r2SCAN+rVV10 gives orthorhombic AgLaCaTeSe2 (No. 63) an electron mass (along a) of 0.49 m_e, an electron mass (along c) of 1.3 m_e and an electron mass (along b) of 2.2 m_e.

r2SCAN+rVV10 gives orthorhombic iron(II) sulfide (FeS) (No. 67) a field gradient Vzz (Fe) of 4.33 ×10²¹ V/m², a field gradient's asymmetry (Fe) of 0.82, a field gradient Vzz (S) of -1.69 ×10²¹ V/m², a field gradient's asymmetry (S) of 0.71, a quadrupole coupling size (S) of 2.83 MHz and a highest NQR line (S) of 1.53 MHz.

r²SCAN gives hexagonal intermetallic ScAuZn (No. 189) a volume of 18.1 Å³ per atom.

r2SCAN+U gives triclinic RhCu2TeO6 (No. 2) an other spins edge below the valence band top of 0.19 eV and an other spins edge above the conduction band bottom of 0.68 eV.

r2SCAN+U+rVV10 gives orthorhombic potassium lithium manganese chloride (K2LiMnCl5) (No. 36) a mean Bader charge (K) of 0.86 e, a mean Bader charge (Li) of 0.91 e, a mean Bader charge (Mn) of 1.42 e and a mean Bader charge (Cl) of -0.81 e.

r2SCAN+rVV10 gives Tl3YAc2Se6 (C2/m) a band centre from the valence band top (filled shells, Ac 5f) of -2.30 eV, an electrons per atom (filled shells, Se 4p) of 4.6 and a band centre from the valence band top (filled shells, Se 4p) of -2.16 eV.

r²SCAN gives tetragonal InCu2BS4 (No. 82) a hole mass (in the ab plane) of 1.4 m_e and a hole mass (along c) of 1.6 m_e.

r²SCAN predicts that tetragonal strontium silver zinc silicide (Sr2AgZn4Si3) (No. 115) has a bulk modulus of 71 GPa.

r²SCAN gives monoclinic intermetallic Mg2Ag5In3 (No. 12) a states at the Fermi level of 0.28 per eV per atom.

r²SCAN gives tetragonal intermetallic Zr5Co2Cu (No. 140) a states at the Fermi level per eV per atom of its element (Zr 4d) of 0.68, a states at the Fermi level per eV per atom of its element (Co 3d) of 0.58 and a states at the Fermi level per eV per atom of its element (Cu 3d) of 0.092.

r²SCAN gives monoclinic samarium nickel boride (SmNi2B2) (No. 15) a colour CIELAB (L*) of 77, a colour CIELAB (a*) of -2, a colour CIELAB (b*) of 5 and a colour CIELAB (C*) of 6.

r2SCAN+rVV10 gives triclinic C8H10O4 (No. 2) an energy of formation of -0.37 eV per atom.

r²SCAN predicts that PdCu6Au12 (R-3) has a mean Bader basin volume (Pd) of 15.2 Å³, a mean Bader basin volume (Cu) of 11.5 Å³ and a mean Bader basin volume (Au) of 17.7 Å³.

r²SCAN gives hexagonal tantalum iron boride (Ta7Fe3B8) (No. 191) a states at Fermi level with spin-orbit coupling of 0.24 per eV per atom and a cohesive energy with spin-orbit coupling of 7.18 eV/atom.

r²SCAN gives orthorhombic WNa2O2F4 (No. 60) a shear modulus of 17.8 GPa, a Young's modulus of 46.5 GPa, a Poisson ratio of 0.31, a density of 4.52 g/cm³, a hydrostatic bulk modulus of 40.7 GPa and a universal anisotropy index of 0.24.

r²SCAN gives tetragonal intermetallic Sr2Pd3AgGa4 (No. 115) an interband ε2 (0.5 eV) of 95, an interband ε2 (0.75 eV) of 58, an interband ε2 (1 eV) of 36, an interband ε2 (1.25 eV) of 25, an interband ε2 (1.5 eV) of 21 and an interband ε2 (2 eV) of 10.